ZrNiGa [P-62m], Hf substituting for Zr, 1 in 9 / r²SCAN+SOC / electronic density of states near the Fermi level (within about 0.4 eV) 0.426 states/eV per atom
orthorhombic SiTe [#36], isolated sheet, 2 layers / LDA / cleaving energy 0.27 J/m^2
tetragonal MoNb5Ti2 [#139] / HSE / electronic density of states near the Fermi level (within about 0.2 eV) 1.196 states/eV per atom
tetragonal InAgS2, Co dopant on an In site, 1 in 8 / mTASK / total magnetization of the cell 4 μB / largest single-site spin moment (m_max) 2.689 μB
Nb2PdAl3 [P63/mmc], Hf substituting for Nb, 1 in 12 / HSE (remark: doubtful: it includes the strain energy of another functional's geometry) / ΔE_sub 0.00 eV
tetragonal CdAlPd6 [#123] / LDA (remark: doubtful: it includes the strain energy of another functional's geometry) / enthalpy of mixing ΔH_mix from the Pm-3m end members Pd3Cd and Pd3Al 6.213 meV per atom
monoclinic Zr6N5 [#12], O dopant on a N site (site 1 of 3), 1 in 15 / HSE / ΔE_sub -1.07 eV
half-Heusler IrZrAs, (110)-oriented surface, 17.2 Å film / HSE / theoretical direct gap Eg,dir 0.445 eV
tetragonal Zn3Hf5 [#123], neutral Zn vacancy defect (8-fold site), 32-atom cell / r²SCAN / average nearest-neighbor outward relaxation at the defect site -0.091 angstrom / maximum displacement of a host atom from its unrelaxed position 0.102 angstrom
monoclinic In2Sc3Te6 [#12], (110)-oriented surface, 17.8 Å film / SevenNet-l3i5 (machine-learned potential) / surface energy per unit area 0.30 J/m^2
cubic AlFeMnNb [#216], Mo dopant on a Nb site, 1 in 8 / r²SCAN (remark: doubtful) / ΔE_sub 0.56 eV
Pu2O3 [P-3m1], (0001) surface, 11.7 Å film / vdW-DF2 (remark: doubtful) / theoretical Eg 0.00 eV